Simulation summary

monoclinic KIn<sub>5</sub>S<sub>8</sub> in C2/m, no. 12 / HSE06 hybrid DFT / calculated band gap 2.32 eV
LiY3SiS7 in P63 / r2SCAN+rVV10 (remark: without LO-TO splitting) / highest zone-center phonon frequency 563 cm⁻¹
SrTeBr in P4/nmm / r2SCAN+rVV10 / density 5.15 g/cm³ / energy above competing phases 89 meV/atom / cohesive energy 3.78 eV/atom / states at Fermi level 0.16 per eV per atom
orthorhombic CsLi<sub>2</sub>(NH<sub>2</sub>)<sub>3</sub> in Cmcm, no. 63 / r2SCAN meta-GGA / calculated band gap 2.75 eV
orthorhombic NaAlAs<sub>4</sub> in F222, no. 22 / a learned potential, on a structure that the potential relaxed and DFT didn't / volume by a learned potential, on a structure that it relaxed and DFT didn't 25.00 Å³ per atom / formation energy by a learned potential, on a structure that it relaxed and DFT didn't -0.321 eV per atom / energy above rivals by a learned potential, on a structure that it relaxed and DFT didn't 60 meV per atom
orthorhombic Li<sub>4</sub>TiCuP<sub>3</sub> in Imm2, no. 44 / r2SCAN+rVV10 / net magnetic moment 0.00 μB per atom
orthorhombic RbTaWO<sub>6</sub> in Imma, no. 74 / r2SCAN+rVV10 / formation energy -2.72 eV per atom
orthorhombic Cs<sub>2</sub>GeBrCl<sub>3</sub> in Aem2, no. 39 / HSE06 hybrid DFT / calculated least direct gap 2.33 eV
monoclinic molybdenum trioxide (MoO<sub>3</sub>) in P2<sub>1</sub>/c, no. 14 / r2SCAN+D4 / holes' least distance to the next band, among the states near their edge 0.00 eV / hole mass in the lightest direction 2.28 mₑ / hole mass in the heaviest direction 29.4 mₑ / holes' distance to the next band at their edge 0.10 eV / mean mass of the heavier carrier 3.66 mₑ
hexagonal CsLuO<sub>2</sub> in P6<sub>3</sub>/mmc, no. 194 / HSE06 hybrid DFT / calculated band gap 4.00 eV
trigonal Ir<sub>3</sub>Zn<sub>2</sub>Ge in P-3m1, no. 164 / r2SCAN meta-GGA / density 15.82 g/cm³ / energy above competing phases -5 meV/atom
Na3AuTe in P4/nmm, temperature: 300 / PET-OMAD, anharmonic (SCPH), static frequency at 300 K (on a structure that the potential relaxed and DFT didn't) / static frequency of the lowest optical mode at Γ at 300 K by SCPH in a learned potential 16 cm⁻¹
orthorhombic RaAc<sub>2</sub>Te<sub>3</sub>S<sub>3</sub> in Pmmn, no. 59 / r2SCAN+rVV10, for its lowest face / surface energy 0.53 J/m² / work function 4.98 eV
tetragonal ZrAu<sub>2</sub> in I4/mmm, no. 139 / DFT (PBEsol) / formation energy -0.64 eV per atom
WOI3 in Immm / HSE06 hybrid DFT / calculated least direct gap 0.93 eV
rhombohedral CaAg<sub>2</sub>HgCl<sub>6</sub> in R-3, no. 148, temperature: 300 / PET-OMAD, anharmonic (SCPH) (on a structure that the potential relaxed and DFT didn't) / lowest static frequency in the superlattice at 300 K by SCPH in a learned potential 16 cm⁻¹ / static frequency of the softest mode that doubles the cell at 300 K by SCPH in a learned potential 18 cm⁻¹ / anharmonicity σ at 300 K by SCPH in a learned potential 0.47 / vibrational free energy at 300 K by SCPH in a learned potential -57.5 meV per atom / temperature from which it is stable by SCPH in a learned potential 0.0 K
SrGa2I4 in Cmmm / r2SCAN meta-GGA / electronic permittivity by r2SCAN 5.88
tetragonal CeY<sub>2</sub>O<sub>4</sub>Cl<sub>2</sub> in I4/mmm, no. 139, temperature: 300 / Boltzmann equation in PET-OMat (on a structure that the potential relaxed and DFT didn't) / mean lattice thermal conductivity at 300 K by the Boltzmann equation in a learned potential 3.80 W/(m K) / lattice thermal conductivity in its best direction at 300 K by the Boltzmann equation in a learned potential 5.20 W/(m K) / lattice thermal conductivity in its worst direction at 300 K by the Boltzmann equation in a learned potential 1.00 W/(m K) / ratio of the best direction's lattice thermal conductivity to the worst's at 300 K by the Boltzmann equation in a learned potential 5.19 / mean lattice thermal conductivity with one isotope of each element at 300 K by the Boltzmann equation in a learned potential 3.80 W/(m K) / mean width of the phonons, as a share of their frequency, at 300 K by the Boltzmann equation in a learned potential 3.3 %
tetragonal BaBiPo<sub>2</sub>Te in P4/nmm, no. 129 / rev-vdW-DF2 / volume 37.6 Å³ per atom
ZrSn2O6 in P42/mnm / r2SCAN meta-GGA / volume 12.4 Å³ per atom
monoclinic TaNb<sub>4</sub>Sb<sub>2</sub>Te<sub>2</sub> in C2/m, no. 12 / r2SCAN+rVV10 / formation energy -0.41 eV per atom
Nb3SnH in Ama2 / r2SCAN meta-GGA / density 8.57 g/cm³ / energy above competing phases -36 meV/atom / cohesive energy 5.27 eV/atom / states at Fermi level 0.28 per eV per atom
RaSrSi in Pnma, gap: own, wavelength: 589, thickness: 500 / r2SCAN with independent particles and LAK's gap, at long wavelengths / long-wave refractive index by independent particles 3.89 / long-wave birefringence by independent particles 0.211
SrNiN in P42/mmc / DFT (PBEsol) / resistivity at 300 K of a square wire 8 nm wide 6.3 μΩ cm
SrNbO3 in Pnma / r2SCAN meta-GGA / calculated band gap 0.00 eV
trigonal KPd<sub>2</sub>Se<sub>3</sub> in P-3m1, no. 164 / r2SCAN with independent particles and HSE06's gap / limiting solar efficiency of a film 50 nm thick 23.5 %
inverse spinel magnesium orthotitanate in Imma, no. 74 / r2SCAN meta-GGA / volume 10.7 Å³ per atom
monoclinic Rb<sub>2</sub>V<sub>4</sub>O<sub>11</sub> in P2, no. 3 / r2SCAN meta-GGA / net magnetic moment 0.00 μB per atom
monoclinic RbBiO<sub>2</sub> in C2/c, no. 15 / r2SCAN meta-GGA (remark: without LO-TO splitting) / highest zone-center phonon frequency 553 cm⁻¹
layered perovskite strontium pyroniobate in Cmc2<sub>1</sub>, no. 36 / r2SCAN meta-GGA / calculated band gap 3.21 eV [measured: band gap = 4.0 eV (layered perovskite)]
SrAcPt2Sb2 in P-3m1 / r2SCAN meta-GGA / volume 27.4 Å³ per atom
lanarkite-type dilead molybdate / HSE06 hybrid DFT / calculated least direct gap 3.97 eV